Au2In2S3Te in C2
functional: AM05
electron effective mass: 0.29 m_0

C16H12N2O8PtS4 in P-1, #2, pressure: 8 GPa
functional: r²SCAN+rVV10
electron effective mass: 0.99 m_0

selenium in C2221, #20, ε = -3% along [010], all other strain components zero
functional: HSE06+D3(BJ)
electron effective mass: 0.62 m_0

cesium hexafluorostannate in Fm-3m, #225
functional: r2SCAN meta-GGA
electron effective mass: 0.69 m_0

YInCl6 in C2/c
functional: rev-vdW-DF2
electron effective mass: 0.88 m_0

pseudobrookite-type aluminum titanate
functional: TASK
electron effective mass: 2.59 m_0

Cs2TiClBr5 in I4mm, #107
functional: LAK
remark: doubtful
electron effective mass: 2.40 m_0

C11H13ClN2O in P-1, #2, +1.5% uniaxial deformation along [100]
functional: rVV10
remark: doubtful
electron effective mass: 5.34 m_0

C4H10Cl2N10Zn in C2/c, #15, pressure: 16 GPa
functional: HSE06 hybrid DFT
remark: doubtful
electron effective mass: 2.61 m_0

SrGe2I6 in C2/m, #12, -2% equibiaxial strain in (001)
functional: r²SCAN+rVV10
electron effective mass: 0.45 m_0

half-Heusler HfPtPb in F-43m
functional: DFT-LDA
electron effective mass: 0.71 m_0

wurtzite-stannite copper zinc silicon sulfide, +3% uniaxial deformation along [010]
functional: r2SCAN meta-GGA
electron effective mass: 0.24 m_0

C10H10O2S2 in C2/c, #15, +1.5% equibiaxial strain in (010)
functional: rVV10
electron effective mass: 2.59 m_0

AgZnInTe3 in Cm
functional: LMBJ
electron effective mass: 0.13 m_0

C7H6N4S3 in P-1, #2
functional: HSE12s
electron effective mass: 2.33 m_0

C2N2O6Se2 in C2/c, #15
functional: DFT-LDA
electron effective mass: 1.40 m_0